Calculated properties

Compound & Symmetry & Case & Theory & Result & expt. \\
\hline
HfSiC$_2$ (11-20) & P6$_3$mc & 5.0 Å film & PET-MAD-S 1.6 (machine-learned potential) & surface formation energy 1.8 J/m2 & - \\
zinc-blende SiGe & F-43m & (110) surface, 7.8 Å film, hydrogen-capped & DFT (PBEsol) & valence band maximum below the vacuum level 4.6 eV & - \\
YAu$_4$Ag intermetallic & F-43m & - & DFT (PBEsol) & density of states N(E) averaged over approximately E$_F$ ± 0.4 eV 0.478 states/eV per atom & - \\
iron nickel boride FeNiB$_2$ & Pmn2$_1$ & (010) surface plane, 5.2 Å film & DFT-LDA & E$_{vac}$ − E$_F$ 4.7 eV & - \\
cadmium zinc selenide CdZnSe$_2$ & Pmc2$_1$ & - & Stillinger-Weber (force field) & volume per atom 25 Å3/atom & - \\
rhombohedral In$_2$O$_3$ (0001) & - & 4.8 Å film & HSE06 hybrid DFT & valence band maximum below the vacuum level 6.5 eV & In2O3 (Ia-3): ionisation energy 8.15 eV \\
In$_4$Ga$_2$PAs$_5$ & Cm & - & DFT (PBEsol) & computed band gap 0.0 eV & - \\
Bi2FeRuO6 & R3 & - & DFT (PBE) & mass per unit volume 8.671 g/cc; mean nearest-neighbour distance 2.089 Å; cell parameter a 5.661 Å; c-axis length 13.89 Å; average distance between Ru and its 6 nearest neighbours 2.049 Å; average distance between Fe and its 6 nearest neighbours 2.087 Å & - \\